GGA-PBEsol gives ordered Sn0.5Ge0.5 [I-4m2] (+2% uniaxial strain along [110], other dimensions held) a DOS at EF of 0.448 states/eV per atom, a mean Fermi velocity ⟨vF⟩ of 12.63 10⁵ m/s, a strain energy of 3.639 meV per atom and a uniaxial tensile stress (negative in compression) of 2.529 GPa.

GGA-PBEsol predicts that GeInGaSe4 [I-4m2] (on the lattice of GeBiGaSe4) has a DOS at EF of 0.449 states/eV per atom.

rVV10 predicts that VBN2 [P-6m2] (remark: not the ground state) has a DOS at EF of 0.513 states/eV per atom, a mean Fermi velocity ⟨vF⟩ of 2.783 10⁵ m/s and a spin polarization near the Fermi level of 35.16 %.

GGA-PBEsol gives the tantalum niobium nitride Ta2NbN3 [P-62m] (at 8 GPa) a DOS at EF of 0.121 states/eV per atom.

PW91 gives ordered Mo0.25W0.75 [Fm-3m] (remark: doubtful: the k-mesh, or the interpolation on it, may be too coarse) a DOS at EF of 0.536 states/eV per atom and a mean Fermi velocity ⟨vF⟩ of 4.838 10⁵ m/s.

r2SCAN+rVV10 predicts that Hg3S2Se [P-3m1] (on the lattice of Pb3S2Se) (remark: doubtful) has a DOS at EF of 0.562 states/eV per atom.

r²SCAN gives intermetallic LaYPt4Pb4 [P4mm] (remark: doubtful) a DOS at EF of 0.540 states/eV per atom.

r²SCAN predicts that TiNbGeSi3 [C2] (+0.5% uniaxial strain along [100]) has a DOS at EF of 0.240 states/eV per atom.

PBE+D3(BJ) gives NbSn2S3Se3 [P3m1] (-3% biaxial strain in the (0001) plane) a DOS at EF of 0.267 states/eV per atom, a strain energy of 21.16 meV per atom and a mean in-plane normal stress in the tension-positive convention of -5.142 GPa.

GGA-PBEsol predicts that ordered Zn0.5Cd0.5O [P4/mmm] (at 6 GPa) has a DOS at EF of 0.048 states/eV per atom.

LDA predicts that YPb2 [P6/mmm] (remark: doubtful) has a DOS at EF of 0.592 states/eV per atom.

GGA-PBE predicts that the cobalt boride CoB [Cmcm] (-1.2% uniaxial strain along [100]) has a DOS at EF of 0.339 states/eV per atom, a mean Fermi velocity ⟨vF⟩ of 3.241 10⁵ m/s, a strain energy of 0.945 meV per atom and a uniaxial tensile stress (negative in compression) of -3.099 GPa.

LDA predicts that Sn2ZrTe3S2Se [P3m1] has a DOS at EF of 0.313 states/eV per atom.

PW91 gives the cesium copper indium chloride Cs2CuInCl6 [Fm-3m] a DOS at EF of 0.081 states/eV per atom.

GGA-PBE predicts that Pt4SiGe3 [R3] (on the lattice of Co4SiGe3) has a DOS at EF of 0.238 states/eV per atom.

revPBE predicts that InAlSbAs [R3m] has a DOS at EF of 0.026 states/eV per atom.